a-InGaZnO₄ at a low density of 4.75 g/cm³, O atom (bonded to 4 Zn; 2.94 Å from the defect) at an O vacancy (charge +2; the missing O was bonded to 1 In, 1 Ga and 1 Zn; nearest metals Zn at 2.0 Å, In at 2.3 Å, Ga at 2.9 Å, Zn at 3.2 Å and Ga at 3.3 Å) / HSE06 on r2SCAN geometries (remark: such values missed their lab check; a learned potential made the glass) / ¹⁷O NMR quadrupolar coupling parameter C_Q: 2.73 MHz
clean (001) surface of silicon with 2×1 periodicity, reaction SiH2Cl2(g) → SiHCl2* + H* (dissociative adsorption) at the two atoms of one dimer (bare Si and bare Si), lateral cell area of 2.36 nm² / r2SCAN+rVV10 (remark: not checked against measurements) / adsorption energy of the reactant before it reacts (negative values mean binding): -0.41 eV / reaction energy with the separated reactants as the zero of energy, to the product: -2.39 eV
gas-phase dissociation Al(iPr) → Al + iPr / ωB97M-V//ωB97X-D3(BJ) (remark: not checked against measurements) / 0 K bond dissociation energy: 2.61 eV
α-Al₂O₃ (space group #167), O self-interstitial adjacent to an O self-interstitial (Oᵢ–Oᵢ), charge +1, spin 1/2, about C1 symmetry, nucleus: O with 4 Al at 1.84 to 2.05 Å, 2.25 Å from the atom with the most spin / r2SCAN on HSE06 geometries / oxygen-17 quadrupole coupling constant (QCC): 1.68 MHz / atomic spin population (Voronoi partitioning): 0.107 electrons
initially clean Cu(111) after adsorption of 9.1 N atoms per nm², reaction 1/2 N2(g) → N(surface), A = 0.66 nm² per surface cell / RPBE//r2SCAN+rVV10 (remark: r2SCAN+rVV10 missed its lab check; a rebuilt layer, which a real surface needn't reach) / integral reaction energy at this coverage, averaged from zero coverage: 1.34 eV / mean energy of reaction for raising the coverage from 6.1 per nm² to this value: 0.58 eV
a 4-layer stack of H-MoTe2 in AbA BcB CaC AcA stacking, sites lettered from the bottom, anions in capitals / r2SCAN+rVV10 (remark: not checked against measurements) / theoretical electronic band gap: 1.00 eV
Kr–Te pair (neutral atoms, isolated), lowest electronic state found, relative to the separated-atom limit / scalar-relativistic CCSD(T) (remark: not checked against measurements) / interaction potential at an internuclear distance of 0.4 Å: 5238.8 eV / interaction potential at an internuclear distance of 0.45 Å: 3709.4 eV / interaction potential at an internuclear distance of 0.5 Å: 2717.0 eV / interaction potential at an internuclear distance of 0.6 Å: 1570.6 eV / interaction potential at an internuclear distance of 0.7 Å: 952.4 eV / interaction potential at an internuclear distance of 0.8 Å: 580.6 eV
wz-AlN:Be,Hf with 8.33% Be and 8.33% Hf as percentages of all cation sites, no applied stress, one SQS realization with cell contents Al₄₀Be₄Hf₄N₄₈ / GGA-PBEsol / ε11^S (static, ⊥ c): 9.22 / low-frequency dielectric constant for E ∥ c, clamped cell: 13.19
W(110) with adsorbed GaCl₃ and no other surface species or termination layer, coverage 0.88 per nm², reacted: split into GaCl (on W) and 2 × Cl (on W), 2 Ga-Cl bonds opened / r2SCAN+rVV10 (remark: this method missed its lab check; counts from the monomer, though the vapour can be largely dimers; other products may be lower) / energy of reactive adsorption from the gas phase, negative for exothermic adsorption: -4.94 eV
amorphous HfO₂ surface with an OH density of 6.7 nm⁻², (cyclopentadienyl)tris(dimethylamido)hafnium adsorbed on a full inhibitor layer of trichloro(propyl)silane (bound by Si(nPr)Cl3 + H* → SiC3H7Cl2* + HCl; 2.5 per nm²), less one molecule per cell,, 10 Pa gas pressure, 1.19 nm² cell / transition-state theory on optB88-vdW//r2SCAN+rVV10 (remark: not checked against measurements; one patch of a glass that a learned potential made; with estimated vibrations) / log10 θeq of the intact molecule at 250 °C, neglecting reactions: -2.5
rutile SnO2 (space group P42/mnm), N on O's site, charge +2, spin 1/2, about C1 symmetry, nucleus: Sn with 5 O at 1.94 to 2.44 Å and 1 N at 2.06 Å, 2.06 Å from the atom with the most spin / PBEsol on HSE06 geometries (remark: this charge is never the stable one; the isotropic part lacks core polarization) / a_iso(¹¹⁹Sn): 284 MHz / ¹¹⁹Sn dipolar hyperfine coupling T (A∥ = a_iso + 2T): 2.14 MHz
MoP (space group #187), substrate-free layer, 0.8 nm thick, parallel to the (0001) plane, 5 atomic layers thick, Mo-terminated top and bottom, top side covered with 5.5 ordered N adatoms per nm² / r²SCAN / perpendicular offset Δz of N above the highest-lying atom of the film: 0.93 Å / d_min(N_ads–Mo): 1.94 Å